First-principles data

When Fe2 Ga1 [P-3m1, trigonal] is calculated with r²SCAN, the density of electronic states g(E) within roughly 0.4 eV on either side of the Fermi level is 0.338 states/eV per atom, the DOS spin polarization near E_F is -0.67 %, the largest on-site spin moment is 2.632 μB and the orbital moment of the most magnetic element is 0.045 μB.
We ran MS-PBEl on Ge1 Ir2 Si1 Ti2 [P-6m2, hexagonal] and found that its volume per atom is 15 Å³ per atom.
We ran GGA-PBEsol on Ni1 Pd2 Pt1 Si2 [P-4m2, tetragonal] (m/n superlattice, m = 1, n = 1) and found that its density of electronic states g(E) within roughly 0.4 eV on either side of the Fermi level is 0.208 states/eV per atom.
When Nb1 S4 Ta1 [P-3m1, trigonal] (m/n superlattice, m = 4, n = 4) is calculated with OFR2, the density of electronic states g(E) within roughly 0.4 eV on either side of the Fermi level is 0.674 states/eV per atom.
We ran r²SCAN on O2 Sc4 Ti1 Zr1 [P-6m2, hexagonal] (m/n superlattice, m = 1, n = 1) and found that its density of electronic states g(E) within roughly 0.4 eV on either side of the Fermi level is 0.864 states/eV per atom.
We ran LDA on niobium disulfide [R-3m, rhombohedral] and found that its density of electronic states g(E) within roughly 0.4 eV on either side of the Fermi level is 0.532 states/eV per atom.
When rock-salt ScN [Fm-3m] is calculated with MS-B86bl, the ΔE_f is -1.9 eV/atom. As measured, ScN (Fm-3m) has a formation enthalpy of -75 kcal/mol (298 K).
When Cu4 In1 Sb1 [F-43m, cubic] is calculated with LAK (remark: doubtful: it includes the strain energy of another functional's geometry), the ΔE_f is 0.1 eV/atom.
We ran GGA-PBEsol on Ag1 Cu2 [Cmcm, orthorhombic] and found that its length of lattice vector a is 8.352 angstrom, its lattice parameter b is 4.429 angstrom, its cell length c is 4.279 angstrom, its theoretical density is 9.860 g/cm³, its avg. NN distance r_NN is 2.543 angstrom and its mean interatomic distance between silver and its 12 nearest neighbouring atoms is 2.688 angstrom.
We ran CAM-B3LYP on TlRbLi2TeSe [P4mm] (1 + 1 superlattice) and found that its calculated electronic band gap is 4.3 eV.
When RbHTe [P21/m] is calculated with SevenNet-0 (machine-learned potential), the ΔE_f is -0.5 eV/atom.
We ran vdW-DF3-opt2 on a nanosheet of silicon phosphide (bilayer, 180° twist, P above a hollow site) and found that its interlayer binding energy E_b of the two sheets is 0.325 J/m².
We ran LAK on Co2 Cr2 Ge1 Si1 [P-3m1, trigonal] (m/n superlattice, m = 4, n = 4) and found that its magnetic moment is 1.1 μB per atom.
When Ag2 Ga1 Ru1 Sc4 [R-3m, rhombohedral] is calculated with PBEsol+DMFT, the highest long-lived on-site d-electron moment in the paramagnetic (PM) phase is 0.000 μB, the largest instantaneous d-shell moment m_inst is 1.447 μB and the quasi-particle mass in units of the bare band mass is 1.014.
When Au5 Cu5 Sn2 [P2, monoclinic] (m/n superlattice, m = 1, n = 1) is calculated with r²SCAN, the theoretical density is 13.45 g/cm³, the avg. NN distance r_NN is 2.708 angstrom, the length of lattice vector a is 5.405 angstrom, the lattice parameter b is 4.711 angstrom, the cell length c is 7.489 angstrom and the ∠(a, c) of the conventional cell is 94.25 °.
We ran GGA-PBEsol on NbMoCN [P-3m1] (2 + 2 superlattice) and found that its ΔE_f is -0.6 eV/atom.
When Cu2 Ge1 S1 Te2 [Imm2, orthorhombic] is calculated with HSE06, the density of electronic states g(E) within roughly 0.4 eV on either side of the Fermi level is 0.173 states/eV per atom.
We ran GGA-PBEsol on Cu3 Mn1 Ni2 Pd2 [P4/mmm, tetragonal] (m/n superlattice, m = 2, n = 2) (remark: not the ground state) and found that its volume per atom is 12 Å³ per atom.
When Ta3 Te1 [Pm-3n, cubic] is calculated with HSE06, the volume per atom is 18 Å³ per atom.
We ran PET-OMat-S (machine-learned potential) on Ag2 Al2 La1 [I4/mmm, tetragonal] and found that its ΔE_f is -0.4 eV/atom.
We ran LDA on UPt4Sn [F-43m] and found that its magnetic moment is 0.3 μB per atom.
When Al4 Mg4 Si1 Zn1 [Pmmm, orthorhombic] (m/n superlattice, m = 1, n = 1) is calculated with GGA-PBEsol, the volume per atom is 18 Å³ per atom.
When Ir2 Lu1 Ti2 [I4/mmm, tetragonal] is calculated with HSE06, the density of electronic states g(E) within roughly 0.4 eV on either side of the Fermi level is 0.661 states/eV per atom.
When Fe1 Sc1 W1 [Imma, orthorhombic] is calculated with r²SCAN (remark: doubtful), the ΔE_f is 0.1 eV/atom.
When As1 Bi1 In1 P1 [R3m, rhombohedral] (m/n superlattice, m = 1, n = 1) is calculated with PET-OMAD-S (machine-learned potential), the ΔE_f is 0.1 eV/atom.
We ran rSCAN on Al1 Cr4 Fe2 Ga1 [Pmmm, orthorhombic] (m/n superlattice, m = 1, n = 1) and found that its density of electronic states g(E) within roughly 0.4 eV on either side of the Fermi level is 0.734 states/eV per atom.
When Bi2 Lu1 O8 Y1 [C2, monoclinic] (m/n superlattice, m = 1, n = 1) is calculated with HSE06, the ΔE_f is -2.0 eV/atom.
When AlB2-type niobium diboride [P6/mmm, hexagonal] is calculated with HSE06, the calculated electronic band gap is 0.0 eV. In the lab, it shows a band gap of 0 eV (AlB2 type, a metal, no gap).
We ran GGA-PBEsol on Pd1 V2 [P4/nmm, tetragonal] and found that its ΔE_f is -0.2 eV/atom.
We ran GGA-PBEsol on Ta2Rh2Cu2Ni3Pt3 [R3m] (1 + 1 superlattice) and found that its volume per atom is 14 Å³ per atom.
We ran WC on Pd2Si [Fm-3m] and found that its density of electronic states g(E) within roughly 0.4 eV on either side of the Fermi level is 0.480 states/eV per atom.
We ran GGA-PBEsol on Bi1 K1 S1 Te1 [P2_1/m, monoclinic] and found that its direction-averaged hole mass m_h (harmonic mean) is 0.895 m_0.